DFT results

MoZrSi2C4 in #156, 10% unlike-species pairs, P3m1 ordering by r²SCAN+D3(BJ)-ATM → E − E(P3m1 order, 40% unlike pairs) -103.1 meV/atom
In4NP2Sb in #156, 10% unlike-species pairs, P3m1 ordering by MS-PBEl (remark: doubtful: it includes the strain energy of another functional's geometry) → E − E(P3m1 order, 40% unlike pairs) -9.430 meV/atom
MoNbSi2C4 in #156, 20% unlike-species pairs, P3m1 ordering by PET-OMat-S (machine-learned potential) → E − E(P3m1 order, 40% unlike pairs) -92.55 meV/atom